Calculated properties

the Ti-Ta-Mo compound TiTaMo₂ [C2/m] was studied in PBE, where its mean distance from Ta to its 14 nearest neighbours equals 2.961 Å.